compound  case  theory  remark  result
the reaction CO2* → CO* + O* on Ru(0001)  -  harmonic transition-state theory on optB88-vdW//rev-vdW-DF2  the same calculation in rev-vdW-DF2 missed its lab check on barriers  log₁₀ of the forward rate constant k$_f$ (s⁻¹) at 200 °C 11.2; log₁₀ of the forward rate constant k$_f$ (s⁻¹) at 300 °C 11.6; log₁₀ of the forward rate constant k$_f$ (s⁻¹) at 400 °C 11.9; log10(k$_{rev}$/s⁻¹) at 300 °C, per site at unit coverages -1.9; log10 of the reactive sticking coefficient at 300 °C -0.7
the reaction OH* → H* + O* on Mo(110) precovered with 8.0 O per nm²  1.12 nm² cell  harmonic transition-state theory on optB88-vdW//rev-vdW-DF2  the same calculation in rev-vdW-DF2 missed its lab check on clean surfaces' barriers; the layer rearranges into a higher form than its reference, and a lower one may exist  log₁₀ of the forward rate constant k$_f$ (s⁻¹) at 200 °C 1.8; log₁₀ of the forward rate constant k$_f$ (s⁻¹) at 300 °C 3.8; log₁₀ of the forward rate constant k$_f$ (s⁻¹) at 400 °C 5.2; log10(k$_{rev}$/s⁻¹) at 300 °C, per site at unit coverages -2.0